an extra La atom in amorphous Ru72B28, relaxed from the largest voids, mean over sites by DFT (r2SCAN) (remark: this method missed its lab check; a learned potential made the glass; some hops end in hardly any well; other atoms move most in some hops; single hops understate the barrier to diffusion) -> barrier of the easiest single hop 2.68 eV
non-crystalline Ga2O3, O atom (neighbours Ga at 1.79 Å (which has 4 O), Ga at 1.82 Å (5 O)), pristine structure from quench run 6 by LAK ΔSCF on r2SCAN geometries (remark: not checked against measurements; a learned potential made the glass) -> core-level O 1s binding-energy shift (relative to its element's mean in the defect-free film) -0.82 eV
rutile SnO2 in P42/mnm, S migration by the vacancy mechanism, path: the lowest for long-range travel along one line, on O's site, paired with a vacancy of O, charge +2 by DFT (r2SCAN) (remark: a rival form or path lies close; not checked against measurements) -> migration volume (positive if pressure raises the barrier) -0.5 Å³, slope of the migration barrier with tensile biaxial strain in the (001) plane 82 meV/%, slope of the migration barrier with tensile strain under uniaxial stress along [100] (minimum over orientations) -65 meV/%, slope of the migration barrier with tensile strain under uniaxial stress along [100] (maximum over orientations) 98 meV/%
reaction Ti(N(CH3)2)2(NH3)Cl2* → Ti(N(CH3)2)2(NH3)Cl* + Cl* on N/Ti-terminated TiN(100) by RPBE//rev-vdW-DF2 -> activation barrier from the adsorbed reactant 0.87 eV